First-principles data

When tetragonal Cs2BaPu2O7 [I4/mmm, tetragonal] is calculated with r2SCAN meta-GGA, the energy above hull is 0.0 meV/atom, the cohesive energy is 5.32 eV/atom, the density is 7.39 g/cm³ and the formation energy with spin-orbit coupling is -2.893 eV/atom.
We ran r2SCAN meta-GGA on monoclinic SrSnV2O8 [C2/c, monoclinic] and found that its energy above hull is 0.0 meV/atom, its cohesive energy is 5.69 eV/atom, its density is 4.07 g/cm³ and its formation energy with spin-orbit coupling is -2.592 eV/atom.